Calculated properties

Si2N2O, recoiling O atom, sinoite structure, axes c < b < a, bonded to 2 Si, 200-atom cell at 0 K, kicked along [-0.39 1 -0.21], 48° from pointing at a bonded neighbour, on a line that passes 0.6 Å from the N atom 2.6 Å ahead, one trajectory after a recoil of 22.6 eV | RPBE on r2SCAN geometries (remark: not checked against measurements) | maximum potential energy along the trajectory relative to the perfect crystal: 16.95 eV
WS2, recoiling W atom, 2H polytype, bonded to 6 S, 150-atom cell at 0 K, at r2SCAN+rVV10's lattice, kicked along [1 -0.71 -0.29 -0.73], 24° from pointing at a bonded neighbour, on a line that passes 1.0 Å from the S atom 2.2 Å ahead, one trajectory after a recoil of 18.8 eV | r2SCAN molecular dynamics | potential energy increase ΔU with respect to the ideal lattice after 10.43 fs: 2.77 eV | potential energy increase ΔU with respect to the ideal lattice after 13.19 fs: 3.96 eV | potential energy increase ΔU with respect to the ideal lattice after 19.23 fs: 5.50 eV | potential energy increase ΔU with respect to the ideal lattice after 29.25 fs: 6.51 eV | potential energy increase ΔU with respect to the ideal lattice after 41.56 fs: 9.83 eV | potential energy increase ΔU with respect to the ideal lattice after 62.91 fs: 11.49 eV